[DFT (PBE)] Cu, slab model of the (110) surface, ~10 Å thick, outermost Cu replaced by Fe: degree of spin polarisation around EF = -56.50 %, maximum atom-resolved spin moment = 2.832 μB
[r2SCAN meta-GGA] B2 CoFe (Pm-3m), (110) surface, 5.9 Å film (remark: doubtful): degree of spin polarisation around EF = -56.92 %